hexagonal zinc indium sulfide (space group P63mc), neutral In monovacancy (4-fold site), 42-atom cell
functional: rev-vdW-DF2
remark: doubtful: the moment doesn't fit the electron count, so bands are partly filled on this k-mesh
total magnetic moment per cell: 1.969 μB
largest on-site spin moment: 0.229 μB

MgZrIrCo (space group F-43m), substitutional Ni on the Co site, 1 in 8
functional: PET-OMat-S (machine-learned potential)
substitution energy E_sub: -0.29 eV

Mg4ZnSe5(11-20) (space group R3m), 8.3 Å film
functional: DFT-PBEsol
ionization energy: 6.11 eV

tetragonal zircon bismuth vanadate, substitutional Er on the Bi site, 1 in 6
functional: hybrid DFT (HSE06)
remark: doubtful
calculated maximum gap around the Fermi energy: 3.302 eV